Calculated properties

| compound | space group | case | theory | remark | result |
|---|---|---|---|---|---|
| YAl3N4 (yttrium aluminum nitride) | Cm | H at an interstitial site (H_i), an ordered alloy | HSE06 hybrid DFT | a lower state may be missing; the host's gap may be too narrow | (−1/+1) level relative to the valence band maximum 3.01 eV; (−1/+1) level's depth below the conduction band minimum 0.73 eV |
| pair of adjacent Se vacancies in the same plane of a freestanding puckered GeSe monolayer | - | - | rev-vdW-DF2 | the same atoms are lower as another defect; its spin or shape changed in this method; such values missed their lab check | (−1/0) level relative to the valence band maximum 0.95 eV; (−1/0) level's depth below the conduction band minimum 0.24 eV; charge-state transition energy E(0/-1) on the absolute vacuum scale -3.77 eV |
| GeAsSe | Pnna | interstitial Al | r²SCAN+rVV10 with HSE06 band edges | a lower state may be missing | (−1/+1) level relative to the valence band maximum 1.50 eV; (−1/+1) level's depth below the conduction band minimum 0.77 eV |
| free-standing puckered SnSe ML with In at one Sn site | - | - | dielectric-dependent range-separated hybrid r²SCAN | such values missed their lab check | (−1/+1) level relative to the valence band maximum 0.91 eV; (−1/+1) level's depth below the conduction band minimum 1.28 eV; charge-state transition energy E(+1/-1) on the absolute vacuum scale -4.17 eV |